DFT results

| Crystal | Symmetry | System | measured | Method | Remark | Result |
|---|---|---|---|---|---|---|
| monoclinic Y7Te8I5 | Cm | gap: HSE06, wavelength: 589, thickness: 500 | - | an independent-particle absorption spectrum (r2SCAN+D4, shifted to HSE06's gap) | - | theoretical offset of the absorption edge above E_g 0.58 eV; variation of the optical absorption onset with polarisation 0.77 eV; α(589 nm) 0.85 per μm; theoretical maximum solar cell efficiency for a film 500 nm thick 18.1 % |
| Rh2TeBr5 | P-1 | gap: HSE06, wavelength: 589, thickness: 500 | - | an independent-particle absorption spectrum (r2SCAN+D4, shifted to HSE06's gap) | - | theoretical offset of the absorption edge above E_g 0.19 eV; variation of the optical absorption onset with polarisation 0.08 eV; α(589 nm) 9.91 per μm; theoretical maximum solar cell efficiency for a film 500 nm thick 21.1 %; 589 nm refractive index 3.54; Δn(589 nm) 0.740 |
| orthorhombic CdCa2AsP | Cmc21 | gap: HSE06, wavelength: 589, thickness: 500 | - | an independent-particle absorption spectrum (r2SCAN, shifted to HSE06's gap) | - | theoretical offset of the absorption edge above E_g 0.20 eV; variation of the optical absorption onset with polarisation 0.18 eV; α(589 nm) 1.91 per μm; theoretical maximum solar cell efficiency for a film 500 nm thick 20.8 % |
| alpha-lanthanum metaborate | - | gap: HSE06, wavelength: 589, thickness: 500 | - | an independent-particle absorption spectrum (r2SCAN, shifted to HSE06's gap) | - | theoretical offset of the absorption edge above E_g 0.03 eV; variation of the optical absorption onset with polarisation 0.16 eV; α(589 nm) 0.00 per μm; theoretical maximum solar cell efficiency for a film 500 nm thick 0.0 %; V_d 77.1 |
| monoclinic FeS2O6F2 | C2 | gap: HSE06, wavelength: 589, thickness: 500 | - | an independent-particle absorption spectrum (r2SCAN+U, shifted to HSE06's gap) | - | theoretical offset of the absorption edge above E_g 1.64 eV; α(589 nm) 0.00 per μm; theoretical maximum solar cell efficiency for a film 500 nm thick 0.0 %; 589 nm refractive index 1.57; Δn(589 nm) 0.047; V_d 65.5 |
| matlockite-type bismuth oxyiodide | - | gap: own, wavelength: 450, thickness: 500 | - | r2SCAN+rVV10 | - | theoretical offset of the absorption edge above E_g 0.53 eV; theoretical Kane parameter E_p for the transition across the lowest direct bandgap 0.00 eV; variation of the optical absorption onset with polarisation 0.39 eV; α(450 nm) 4.35 per μm; theoretical maximum solar cell efficiency for a film 500 nm thick 11.2 %; 450 nm refractive index 3.44 |
| orthorhombic BaSe (barium selenide) | Cmcm | gap: G0W0, wavelength: 589, thickness: 500 | BaSe (B1, Fm-3m): refractive index = 2.268 (at 589 nm) | an independent-particle absorption spectrum (r2SCAN+rVV10, shifted to G0W0's gap) | - | theoretical offset of the absorption edge above E_g 0.23 eV; variation of the optical absorption onset with polarisation 0.45 eV; α(589 nm) 0.00 per μm; theoretical maximum solar cell efficiency for a film 500 nm thick 1.6 %; 589 nm refractive index 2.35; Δn(589 nm) 0.050 |
| trigonal BeCO3 (beryllium carbonate) | P3121 | gap: HSE06, wavelength: 589, thickness: 500 | - | an independent-particle absorption spectrum (r2SCAN, shifted to HSE06's gap) | - | theoretical offset of the absorption edge above E_g 0.22 eV; variation of the optical absorption onset with polarisation 0.05 eV; α(589 nm) 0.00 per μm; theoretical maximum solar cell efficiency for a film 500 nm thick 0.0 %; 589 nm refractive index 1.65; Δn(589 nm) 0.000 |
| monoclinic NbRhCa2O6 | P21/c | gap: HSE06, wavelength: 589, thickness: 500 | - | an independent-particle absorption spectrum (r2SCAN, shifted to HSE06's gap) | - | theoretical offset of the absorption edge above E_g 0.25 eV; variation of the optical absorption onset with polarisation 0.86 eV; α(589 nm) 0.75 per μm; theoretical maximum solar cell efficiency for a film 500 nm thick 20.2 %; 589 nm refractive index 2.74; Δn(589 nm) 0.113 |
| monoclinic BaLiAsP6 | P21/m | gap: HSE06, wavelength: 589, thickness: 500 | - | an independent-particle absorption spectrum (r2SCAN, shifted to HSE06's gap) | - | theoretical offset of the absorption edge above E_g 0.21 eV; variation of the optical absorption onset with polarisation 0.09 eV; α(589 nm) 0.00 per μm; theoretical maximum solar cell efficiency for a film 500 nm thick 12.9 %; 589 nm refractive index 3.13; Δn(589 nm) 0.171 |
| monoclinic CdMgI4 | Cm | gap: HSE06, wavelength: 589, thickness: 500 | - | an independent-particle absorption spectrum (r2SCAN+rVV10, shifted to HSE06's gap) | - | theoretical offset of the absorption edge above E_g 0.39 eV; variation of the optical absorption onset with polarisation 0.30 eV; α(589 nm) 0.00 per μm; theoretical maximum solar cell efficiency for a film 500 nm thick 0.6 %; 589 nm refractive index 2.05; Δn(589 nm) 0.049 |
| monoclinic LuPmO3 | Cm | gap: HSE06, wavelength: 589, thickness: 500 | - | an independent-particle absorption spectrum (PBE, shifted to HSE06's gap) | 4f levels left out | theoretical offset of the absorption edge above E_g 0.18 eV; variation of the optical absorption onset with polarisation 0.16 eV; α(589 nm) 0.00 per μm; theoretical maximum solar cell efficiency for a film 500 nm thick 0.0 %; 589 nm refractive index 2.08; Δn(589 nm) 0.047 |